Simulation summary

According to PET-OMAD-S (machine-learned potential), a Ti_{Ta}^{×} center (site 1 of 3) in Ti5Ta5W2 in C2/m (36-atom supercell, referenced to the pure elements) has an energy of formation of 0.19 eV.
At the PET-OMat-S (machine-learned potential) level, a v_{Zr}^{×} center in Sc4ZrAg3 in P4/mmm (32-atom supercell, referenced to the pure elements) shows an energy of formation of 2.37 eV.
At the DFT-PBEsol level, a v_{Ca}^{×} center in Ca2Pt3Zn in R-3m (24-atom supercell, referenced to the pure elements) shows an energy of formation of 2.37 eV.
According to DFT-PBEsol, a neutral Si vacancy (next to 6 Hf and 3 Pd) in HfPdSi in P21/m (36-atom cell, from the pure elements) has an energy of formation of 3.71 eV.
At the DFT-r2SCAN level, a P_{Ga}^{×} center (site 1 of 2) in famatinite-type InGa3P4 (32-atom supercell, referenced to the pure elements) shows an energy of formation of 3.04 eV.
At the DFT-PBEsol level, a Fe_{Ge}^{×} center in ThFe2Ge2 in I4/mmm (25-atom supercell, referenced to the pure elements) shows an energy of formation of 1.79 eV.
At the DFT (LDA) level, a v_{In}^{×} center (site 1 of 4) in In4TeS3 in Pm (32-atom supercell, referenced to the pure elements) (remark: doubtful: it includes the strain energy of another functional's geometry) shows an energy of formation of 3.17 eV.
At the DFT (LDA) level, a Ga_{Te}^{×} center in Y4GaTeSe2 in P2/m (32-atom supercell, referenced to the pure elements) (remark: doubtful: it includes the strain energy of another functional's geometry) shows an energy of formation of 2.07 eV.
At the DFT-PBEsol level, a neutral Zn vacancy (site 6 of 8) in Zn8SSe7 in R3m (48-atom cell, from the pure elements) shows an energy of formation of 3.26 eV.
At the r²SCAN+D3(BJ) level, a neutral Sb vacancy in In2BiSbTe4 in P2/m (32-atom cell, from the pure elements) (remark: doubtful) shows an energy of formation of -0.30 eV.
At the SevenNet-l3i5 (machine-learned potential) level, a neutral W vacancy in Ta2WN3 in P-6m2 (24-atom cell, from the pure elements) shows an energy of formation of -0.14 eV.
According to DFT-r2SCAN, a N_{i}^{×} center in MgLaPt in P31m (27-atom supercell, referenced to the pure elements) has an energy of formation of -1.25 eV.